Computed values

Crystal & Space group & Case & Method & Remark & Result \\
\hline
Ga$_5$As$_2$Sb$_3$ & R3m, #160 & ε$_{biax}$ = +1.5% in the (0001) plane, all other strains zero & r2SCAN & - & average DOS within approximately ±0.2 eV of the Fermi level 0.028 states/eV per atom; energy difference ΔE with respect to the unstrained lattice 4.963 meV per atom; mean in-plane stress σ$_∥$ (positive = tensile) 2.043 GPa \\
In$_2$ZnGeO$_6$ & P4/mmm, #123 & - & WC & doubtful: it includes the strain energy of another functional's geometry & formation energy from the elements -1.02 eV/atom \\
V-W compound V$_4$W & I4/m, #87 & - & WC & - & average DOS within approximately ±0.2 eV of the Fermi level 1.401 states/eV per atom \\
Mo4GaTe4Se4 & F-43m & - & PBEsol & doubtful: the smearing may have much effect on the result & net magnetic moment μ 0.05 μ_B/atom \\